Computed values

compound  space group  system  theory  total spin moment m_s of the cell [μB]  maximum spin magnetic moment on a single atom [μB]
TiSiO4  P321  substitutional nitrogen on the oxygen site (N_{O}) (next to 1 Si and 1 Ti), 12.5% N substitution  PBEsol+U  1  0.811